First-principles data

Formula, Symmetry, Theory, Calculated smallest direct gap [eV]
ScSeCl, Pmmn, GW (G₀W₀@r²SCAN), 3.030